## bare TiN(100) versus amorphous Si3N4 with 4.3 NH2 and 4.3 NH per nm², initial uptake of (1-ethyl-1,4-cyclohexadiene)(ethylbenzene)ruthenium after the inhibitor ethanol (100 Pa; a layer with a one-molecule gap in each cell wherever it stays), precursor at 10 Pa
transition-state theory on r²SCAN+rVV10 (no better than guessing on published processes) results
remark: this method missed its lab check on sticking probabilities; first steps on ideal surfaces, not a film's selectivity; one patch of a glass that a learned potential made; the limits are for a further step that takes 1 s or no time; the slab has a lower form; this approach missed its lab check on selectivity; uptake on Si3N4 is rough; uptake on TiN(100) may be too low
lower limit of log10(uptake rate on TiN(100) / uptake rate on Si3N4) at 150 °C: -30.1
log10 of the TiN(100)/Si3N4 uptake rate ratio, upper limit, at 150 °C: -27.8